Within PBEsol on HSE06 geometries, a nearest-neighbor Mg_Si–Si_C pair in 4H-silicon carbide (P63mc) (4H polytype, charge +3, spin 1/2, on the quasi-cubic site of C and the quasi-cubic site of Si, about Cs symmetry, nucleus: Si with 3 C at 1.83 to 1.91 Å and 1 Mg at 2.37 Å, with the most spin, mean of 2 alike) is found to have a Voronoi spin population of the atom of 0.218 electrons. A nearest-neighbor C_O–La_Hf pair in monoclinic hafnium oxide (P21/c) (charge -2, spin 1/2, on the O site with 4 Hf at a mean 2.20 Å, about C1 symmetry, nucleus: C with 3 Hf at 2.15 to 2.20 Å and 1 La at 2.37 Å, part of the defect and with the most spin) was studied in r2SCAN on HSE06 geometries, where its Voronoi spin population of the atom equals 0.703 electrons.